At the r²SCAN on r²SCAN+rVV10 geometries level, a substrate-free Hf0.5Zr0.5O2 film 6 cation layers thick, cut parallel to the (101) plane of the tetragonal P42/nmc crystal (indexed on a 3.6 × 3.6 × 5.2 Å cell, Hf and Zr in alternate planes, bare, doped with 1 Si for Hf per 45 Å² cell, dopants in the second cation layer) (remark: the same calculation in r2SCAN+rVV10 missed its lab check) shows a segregation energy E_seg with respect to the middle of the film (negative values favor segregation) of -0.086 eV per Si.